Calculated properties

With HSEsol, we obtain for half-Heusler lithium zinc phosphide an ε_∞ of 8.43, a lowest zone-centre optical mode frequency of 243 1/cm and a maximum phonon frequency ω_max at Γ (with NAC) of 432 1/cm.